Crystal; Symmetry; Case; Functional; Remark; Result
rhombohedral CsNa2BiBr6 (cesium sodium bismuth bromide); R3, rhombohedral; +2.4% biaxial strain in the (0001) plane, other dimensions held; WC; -; calculated band gap 3.46 eV
monoclinic Ca4AgAs (calcium silver arsenide); P2/m, monoclinic; -; SOGGA; doubtful: it includes the strain energy of another functional's geometry; ΔH_f -0.39 eV per atom
trigonal Zr4V2CN5; P3m1, trigonal; -; r2SCAN meta-GGA; -; electronic density of states near the Fermi level (within about 0.4 eV) 0.436 states/eV per atom
cubic K2CdF6 (potassium cadmium fluoride); Fm-3m, cubic; -; DFT (PBEsol); -; "polycrystalline longitudinal elastic wave velocity v_l 2.650 km s⁻¹; polycrystalline transverse sound velocity 1.102 km s⁻¹; θ_D from elastic constants 147.4 K"
FeGe2; I4/mcm; -; SevenNet-0 (machine-learned potential); -; average volume per atom 14.4 A^3/atom
tetragonal SrCuIn2Ge (strontium copper indium germanide); I4mm, tetragonal; -; PET-MAD-S 1.6 (machine-learned potential); -; ΔH_f -0.44 eV per atom
orthorhombic InAl2PAs2; Imm2, orthorhombic; at 4 GPa; HSE06 hybrid DFT; -; calculated band gap 2.14 eV
tetragonal aluminum monoxycarbide; I-42d, tetragonal; -; r2SCAN meta-GGA; -; average volume per atom 11.1 A^3/atom
rhombohedral Sc4GaAl3N8 (scandium gallium aluminum nitride); R3m, rhombohedral; -; r2SCAN meta-GGA; -; ΔH_f -1.58 eV per atom
tetragonal Sn3Si7 (tin silicide); I-4m2, tetragonal; -0.5% biaxial strain in the (001) plane; r2SCAN meta-GGA; -; "electronic density of states near the Fermi level (within about 0.2 eV) 0.116 states/eV per atom; strain-induced change in total energy 0.498 meV per atom; mean in-plane stress σ_∥ (positive = tensile) -0.678 GPa"
tetragonal MgPd2Cu intermetallic; P4/mmm, tetragonal; -; r2SCAN+rVV10; doubtful: it includes the strain energy of another functional's geometry; ΔH_f -0.46 eV per atom
tetragonal CaNi3B (calcium nickel boride); P4mm, tetragonal; on the lattice of CaPt3B; r2SCAN meta-GGA; -; average nearest-neighbor distance 2.222 Å
monoclinic Rb4RuO4 (rubidium ruthenium oxide); C2/m, monoclinic; +2.25% shear strain between [100] and [010]; r2SCAN+D3(BJ)-ATM; -; total magnetic moment per atom 0.22 Bohr magnetons per atom
orthorhombic In3Ga2N5 (indium gallium nitride); Imm2, orthorhombic; -; PET-MAD-S 1.6 (machine-learned potential); -; bulk modulus B 155 GPa
Sc4ZrN4; I4/m; -; SevenNet-0 (machine-learned potential); -; average volume per atom 12.9 A^3/atom
orthorhombic TaZr2TiN2 (tantalum zirconium titanium nitride); Amm2, orthorhombic; -; HSE06 hybrid DFT; -; electronic density of states near the Fermi level (within about 0.2 eV) 0.333 states/eV per atom